Calculated properties

Compound	Functional	Remark	Energy per unit area to separate the interface into unrelaxed slabs [J/m2]	Interfacial separation d_int [Å]	Work function Φ of the contact [eV]	VL shift on addition of the two-dimensional layer [eV]
ML BiOI in contact with NbC(100)	r2SCAN+rVV10	-	0.459	3.33	3.67	0.519
monolayer ZrS2 on Re(10-10)	r2SCAN+rVV10	the sheet didn't stay whole	2.91	1.60	4.83	0.409
ML PtSe2 in contact with Rh(111)	r2SCAN+rVV10	-	1.90	2.21	5.22	-0.115
monolayer MoS2 on V(100)	r2SCAN+rVV10	the sheet didn't stay whole	4.90	1.69	3.93	1.38